First-principles data

amorphous InGaZnO_x (In/Ga/Zn molar ratio 2/1/3), O atom (bonded to 1 In and 3 Zn at 1.93 to 2.11 Å), defect-free, quenched sample 2
functional: r2SCAN
remark: such values missed their lab check; a learned potential made the glass
quadrupole coupling C_Q of ¹⁷O: -2.95 MHz
field-gradient asymmetry η: 0.83

isolated Co atom on free-standing monolayer octahedral (1T) PtSe2 with one Pt site vacant
functional: HSE06+rVV10 on r2SCAN+rVV10 geometries
remark: the same calculation in r2SCAN+rVV10 missed its lab check; a much deeper state that heals the lattice may be missing; a lower state that displaces an atom of the sheet isn't counted
binding energy (at its deepest site, against the free atom, positive if bound): 4.26 eV
energy relative to an adatom on the pristine sheet (at its deepest site): -2.60 eV

CH3CHCH2* → CH3CHCH* + H* on Co(0001)
functional: r2SCAN+rVV10//rev-vdW-DF2
remark: not checked against measurements
reaction energy (each species adsorbed separately): 0.09 eV

4H-carborundum, (N_{C} + P_{C}) complex, 4H polytype, charge +1, spin 1/2, on the hexagonal site of C and the hexagonal site of C, about C1 symmetry, nucleus: N with 4 Si at 1.88 to 1.90 Å, part of the defect, 1.88 Å from the atom with the most spin
functional: r2SCAN on HSE06 geometries
remark: sensitive to the k-mesh
quadrupole coupling eQVzz/h of ¹⁴N: -0.76 MHz
net spin on the atom (in its Voronoi cell): 0.056 electrons

a single O adatom on bare TiN(111), ending in Ti
functional: RPBE
remark: not checked against measurements; the program warned about an electronic state; the slab's magnetism may be an artefact
adsorption energy from the free atom (negative if bound): -7.982 eV

clean Cu(111), reaction Mo(NMe2)4 → C8H23MoN4* + H* (by C-H scission; Mo(NMe2)4 = tetrakis(dimethylamido)molybdenum), 0.88 nm² cell
functional: r2SCAN+rVV10
remark: not checked against measurements
reaction energy (from the separated reactants to the adsorbed products, with the surface annealed): -1.55 eV

AlEt3 adsorbed on bare Pt(111), coverage 0.94 per nm², intact
functional: rev-vdW-DF2
remark: the same calculation in r2SCAN+rVV10 missed its lab check; counts from the monomer, though the vapour can be largely dimers; at best metastable, as a reacted form is lower in r2SCAN+rVV10
adsorption energy (negative if bound): -1.32 eV

cubic AlIr (Pm-3m, #221), point defect O_{i}, most stable site, O next to 2 Al and 2 Ir, O taken from H2O with release of H2
functional: r2SCAN+rVV10 on rescaled r2SCAN geometries
remark: not checked against measurements; the real crystal is probably full of vacancies, unlike this ideal one
solution energy (without zero-point energy): 3.48 eV
solution energy (with zero-point energy from r2SCAN): 3.28 eV

clean NiSi(010) surface (indexed in Pnma with b as the shortest axis), Si atom (in C2H6ClSi; bonded to 2 C and Cl, and to Si of the surface) of reacted SiMe2Cl2 (split into C2H6ClSi (on Ni and Si) and Cl (on Si)), coverage 0.89 per nm²
functional: r2SCAN+rVV10
remark: the thin slab distorts; the surface is metastable, as it has a lower form; other products may be lower
bond length Si-C: 1.86 Å
bond length Si-Cl: 2.17 Å
bond length Si-Si (to the surface): 2.34 Å
height above the adsorbate-free surface's top heavy atom: 2.4 Å

bare α-Al2O3(0001), N atom (bonded to 2 C and Zr, and to Al of the surface; one of 2 alike) of intact adsorbed ZrCp(NMe2)3, coverage 0.73 per nm²
functional: r2SCAN ΔSCF on r2SCAN+rVV10 geometries
remark: not checked against measurements; partly dissociated, with a bond stretched by over 18%; at best metastable, as a reacted form is lower
core-level N 1s binding-energy shift (relative to N bonded to 2 C and Zr in gaseous ZrCp(NMe2)3): 0.40 eV
initial-state part of the N 1s shift (relative to N bonded to 2 C and Zr in gaseous ZrCp(NMe2)3): 1.01 eV
final-state (screening) part of the N 1s shift (relative to N bonded to 2 C and Zr in gaseous ZrCp(NMe2)3): -0.61 eV

clean In2O3(111) surface of the bixbyite phase, ligand transfer O* + BBr3 → O-BBr2* + Br*, which hands Br to a top In atom (originally bonded to 5 O), 1.78 nm² cell
functional: r2SCAN+rVV10
remark: the ligand ends on another atom
zero-point correction to the reaction energy (from the separated reactants to the product): 0.04 eV

gas-phase oxidative addition IrCp(CO) + CH4 → IrH(CH3)Cp(CO)
functional: ωB97X-D3(BJ)
reaction entropy at 298 K and 1 bar: -154.3 J/(mol K)
zero-point contribution to the reaction enthalpy: 6.3 kJ/mol

AlN (P63mc), In on Al's site at the threading screw (c-type) dislocation, Burgers vector [0001], line along [0001], lowest core structure found, one defect per 10.0 Å of line
functional: r2SCAN
remark: this method missed its lab check in Si
binding energy to the dislocation (positive if they attract, charge 0): 2.16 eV

gaseous AsMe2(NCO), name: (isocyanato)dimethylarsine
functional: ωB97M-V without VV10//ωB97X-D3(BJ)
remark: not checked against measurements
mean static electronic polarizability: 11.9 Å³

gaseous Ti(NHMe)(OMe)3⁻, doublet, anion of: trimethoxo(methylamido)titanium
functional: ωB97X-D3(BJ)
largest O-Ti-O angle: 116 degrees

substitutional Cu at the Si site 1.9 Å below the Co/Si-terminated CoSi2(110) surface
functional: r2SCAN+rVV10 on rescaled rev-vdW-DF2 geometries
remark: the same calculation in rev-vdW-DF2 missed its lab check on pure metals
substitution energy (Cu taken from solid Cu, Si returned to solid Si): 1.82 eV
segregation energy (from the like site 3.8 Å deep, negative if this site is favored): 0.18 eV